Computed values

When In₃Al₂N₄As in R3m, No. 160 ((101̄0) in-plane biaxial strain of -3%, no out-of-plane cell relaxation) is calculated with PET-OMat-S (machine-learned potential), the strain energy is 24.83 meV/atom and the ⟨σ∥⟩ (tension positive) is -8.826 GPa.